DFT results

monoclinic Sr$_4$IrPd in C2/c, #15, (001) surface plane, 9.6 Å film by r2SCAN -> work function 2.5 eV
ZrIr$_2$Si, (001)-oriented film, about 10 Å thick (on the ordered crystal's own axes), with Co for the outermost Ir by r2SCAN -> density of states within about 0.2 eV of the Fermi level 0.337 states/eV per atom, spin polarisation near the Fermi level -23.05 %, largest spin moment on one atom 1.657 μB
tetragonal TiAu$_3$Zn$_2$ in P4/mmm, #123, (110) surface plane, 8.6 Å film by r2SCAN -> work function 4.5 eV
Cu2ZnSiS3Se in Cm, (010) surface, 11.1 Å film by PBEsol -> electron affinity 4.0 eV
Zr2RuZn in P4/mmm, (110) surface, 6.9 Å film by r2SCAN+D3(BJ)-ATM -> surface energy 2.0 J/m2
Rb2PoBr6 in Fm-3m, (111) surface, 6.2 Å film by PBEsol -> surface energy 0.1 J/m2
orthorhombic Y$_5$Rh$_2$Pt in Fmmm, #69, neutral Y self-interstitial, 32-atom cell, from the pure elements by rev-vdW-DF2 (remark: doubtful: it includes the strain energy of another functional's geometry) -> formation energy 2.3 eV
LiYCu$_2$P$_2$, (10$\bar{1}$0)-oriented film, about 14 Å thick by rMS-RPBEl -> density of states within about 0.2 eV of the Fermi level 0.104 states/eV per atom
monoclinic AuAg$_3$ in C2/m, #12, neutral Au-site vacancy, 36-atom cell, Ag-rich by MACE-MPA-0 (machine-learned potential) -> formation energy 0.7 eV
TaVMo2S6Se2 in Pm by HSE06+D3(BJ) -> net magnetic moment 0.2 μB/atom
tetragonal BaCo$_2$Ge$_2$ in I4/mmm, #139, (100) surface plane, 9.9 Å film by PBEsol -> density of states within about 0.2 eV of the Fermi level 0.791 states/eV per atom
InSb-I, substitutional Pd impurity at the In site, 1 in 16 by HSE06 (remark: doubtful) -> net spin moment of the cell 3 μB, largest spin moment on one atom 0.481 μB